Calculated properties

rev-vdW-DF2 gives the reaction Mo((CH3)3CN)(N(CH3)2)2* → Mo(N(CH3)2)2* + (CH3)3CN* on Mo(321) a Mo-N distance in the transition state (breaking bond) of 2.51 Å, a magnitude of the transition state's imaginary frequency (rigid slab) of 67 cm-1, a net Bader charge on the adsorbate in the transition state of -1.23 e and a zero-point correction to the forward barrier of -0.04 eV.
rev-vdW-DF2 predicts that the reaction MoO(NH)Cl* → MoOCl* + NH* on Mo/N-terminated β-Mo2N(001) has a Mo-N distance in the transition state (breaking bond) of 2.71 Å, a magnitude of the transition state's imaginary frequency (rigid slab) of 94 cm-1, a net Bader charge on the adsorbate in the transition state of -1.45 e and a zero-point correction to the forward barrier of -0.03 eV.